DFT results

Zn2SnSiN4 in Pmn21, (110) surface, 8.4 Å film by HSE → VBM depth below vacuum 5.30 eV
3R-Lu2CCl2, freestanding sheet, 2-layer-thick film by r²SCAN → VBM depth below vacuum 5.86 eV
rhombohedral HfSeHBr in R3m, freestanding sheet, 3-layer-thick film by HSE06+D3(BJ) (remark: doubtful) → VBM depth below vacuum 6.62 eV
FeWO4Cl in P4/nmm, sheet, 2 layers by rVV10 (remark: not the ground state) → VBM depth below vacuum 7.64 eV
monoclinic Hg2MgTe3 in Cc, (010) surface, 20.6 Å thick film by r²SCAN+D3(BJ) → VBM depth below vacuum 5.29 eV
orthorhombic SnSrS2 in Pmn21, (100) surface, 4.1 Å thick film by HLE17 → VBM depth below vacuum 5.51 eV
monoclinic CuBaBSe3 in C2/m, (001) surface, 7.1 Å thick film by r²SCAN → VBM depth below vacuum 4.37 eV
Ge4SSe3, freestanding sheet by GGA-PBEsol → VBM depth below vacuum 4.38 eV
cubic IrCs3H6 in Fm-3m, (110) surface, 12.7 Å thick film by r²SCAN+D3(BJ)+SOC → VBM depth below vacuum 2.83 eV
hexagonal Ga2CuAuO4 in P-6m2, (11-20) surface, 7.5 Å thick film by HSE → VBM depth below vacuum 5.04 eV
strontium tungsten oxide (SrWO4), (010) slab, approximately 12 Å thick, indexed in the ordered unit cell, with S on the outermost O sites by HISS → VBM depth below vacuum 7.34 eV
tetragonal Ga2PSb in I-42d, (110) surface, 4.1 Å thick film by r²SCAN+D3(BJ) → VBM depth below vacuum 5.36 eV